First-principles data

crystal, symmetry, system, theory, density of states within about 0.4 eV of the Fermi level [states/eV per atom]
BiLa3Sn4, "I4/mcm, tetragonal", -, PBEsol, 0.591
CaCu6Sb4, "P3, trigonal", "neutral Sb_i, 33-atom simulation cell", PBEsol, 0.382
ZrIn2Al, I4/mmm, -, PBEsol, 0.351
Ir3Mo2PtW2, "Pmm2, orthorhombic", "neutral Pt_Mo, 32-atom simulation cell", r²SCAN+SOC, 0.553
NbS (niobium(II) sulfide), "P-3m1, trigonal", "vanadium-on-Nb substitution, sublattice concentration 1/18", GFN1-xTB (tight binding), 1.747
In8Sn3Sr3, "C2/m, monoclinic", "neutral v_Sn (10-fold site), 28-atom simulation cell", SOGGA, 0.416
Ge3Hf4Mo, "I4/mcm, tetragonal", -, OFR2, 0.531
Au3CuGa4Sr2, "C222, orthorhombic", -, r²SCAN+SOC, 0.431
N4YZr3, "Cmmm, orthorhombic", "neutral v_N (next to 2 Y and 4 Zr), 32-atom simulation cell", HISS, 0.243
oP10-iron tetraboride, -, -, optB88-vdW, 0.346
Hf2TaSe4Te2, P3m1, -, HSE12s, 0.272
NPtRhSr2, "P4/mmm, tetragonal", "As_N, sublattice concentration 1/6", PBEsol, 0.436
Y4AsP2Se, P2/m, -, HSE06, 0.199
Au3Ba2Si, "Pmm2, orthorhombic", "neutral O_i, 24-atom simulation cell", TM, 0.435
AgPt2Sc, "I4/mmm, tetragonal", "Hf_Sc, sublattice concentration 1/8", r2SCAN, 0.329
InNTi2, "P6_3/mmc, hexagonal", "Cd_In, sublattice concentration 1/8", r²SCAN+SOC, 0.505